Computed values

| Formula | Space group | Method | Result |
|---|---|---|---|
| CuMn3Cr8S16 | R3m | DFT-r2SCAN | saturation magnetic polarisation Js 0.87 T; spin polarisation P(EF) 100 % |
| Ba4InBi | C2/c | DFT-r2SCAN | saturation magnetic polarisation Js 0.034 T; spin polarisation P(EF) 39 % |
| V2CrNi | P4/mmm | DFT-r2SCAN | saturation magnetic polarisation Js 0.38 T; spin polarisation P(EF) 30 % |
| TaVPt6 | P4/mmm | DFT-r2SCAN | saturation magnetic polarisation Js 0.20 T; spin polarisation P(EF) 70 % |
| Y4FeGa12 | Im-3m | DFT-r2SCAN | saturation magnetic polarisation Js 0.071 T; spin polarisation P(EF) -38 % |
| Ta4Ru5Sn | P4/mmm | DFT-r2SCAN | saturation magnetic polarisation Js 0.17 T; spin polarisation P(EF) 58 % |
| Fe3Ga | I4/mmm | DFT-r2SCAN | saturation magnetic polarisation Js 1.81 T; spin polarisation P(EF) -30 % |
| Ta4Fe2N | Fd-3m | DFT-r2SCAN | saturation magnetic polarisation Js 0.54 T; spin polarisation P(EF) 4 % |
| TlMgFe2Cl8 | P-1 | r2SCAN+U+rVV10 | saturation magnetic polarisation Js 0.36 T; spin polarisation P(EF) -100 % |
| C20H14CuO10 | P-1 | r2SCAN+rVV10 | saturation magnetic polarisation Js 0.028 T |
| CuMnCl6 | C2/m | r2SCAN+U+rVV10 | saturation magnetic polarisation Js 0.13 T |
| Ti3FeRh4 | C2/m | DFT-r2SCAN | saturation magnetic polarisation Js 0.33 T; spin polarisation P(EF) -33 % |